cubic ZrRuRhGa [F-43m] | DFT (PBEsol) (remark: without LO-TO splitting) | highest phonon wavenumber at q = 0 (without LO–TO splitting) 215 1/cm
trigonal Co2AlSi2 [P-3m1], Ge_Co center, 1 in 12 | DFT (r2SCAN) | D(E) averaged from about 0.4 eV below to about 0.4 eV above EF 0.217 states/eV per atom
tetragonal Ir4Ni5 [I4/mmm], Va_Ni^{0} center (next to 6 Ir and 6 Ni), 27-atom cell | r2SCAN+rVV10 | D(E) averaged from about 0.4 eV below to about 0.4 eV above EF 1.338 states/eV per atom
Ba3SrIr2O9 [P-3m1] | DFT (PBEsol) | total magnetic moment per atom 0.26 Bohr magnetons per atom
tetragonal ScRhCuSi2 [I-4m2], Si_Cu^{0} center, 25-atom cell, from the pure elements | vdW-DF-C09 (remark: doubtful: it includes the strain energy of another functional's geometry) | ΔEf 0.18 eV
B27-titanium monoboride, Pb_Ti center, 25% Pb | mBEEF | D(E) averaged from about 0.4 eV below to about 0.4 eV above EF 0.325 states/eV per atom
trigonal CaLa2Te3 [P-3m1], (10-10) slab, 11.7 Å film | DFT (r2SCAN) | surface energy σ 0.98 J m⁻²
Ruddlesden-Popper Ba2ZrO4, Gd_Zr center, 1 in 5 | DFT (r2SCAN) | net spin magnetic moment per cell 6 μ_B | largest atomic spin magnetic moment 6.659 μ_B
BeH2O2 [P212121], As substituting for O (site 2 of 2), 1 in 16 | AM05 (remark: doubtful: the result may have an error that comes from the set-up or the analysis) | largest atomic spin magnetic moment 0.372 μ_B
rhombohedral SrBi2TiO6 [R3], Ge_Bi center (6-fold site), 1 in 6 | r2SCAN+D3(BJ) | calculated highest occupied to lowest unoccupied eigenvalue gap 0.576 eV
monoclinic Ba2VO4 [P21/c], As_O center (site 4 of 4), 1 in 16 | hybrid DFT (HSE06) | cell parameter a 6.170 Å | b 7.672 Å | lattice parameter c 12.15 Å | d_avg (doped site to nearest atom) 2.261 Å | change in cell volume per atom 6.433 %
rocksalt zinc oxide, Ru_Zn center, 1 in 27 | v2-sregTM | calculated maximum gap around the Fermi energy 1.180 eV | calculated highest occupied to lowest unoccupied eigenvalue gap 0.000 eV; vs experiment: undoped ZnO (hexagonal): band gap = 3.3 eV (4 K, direct)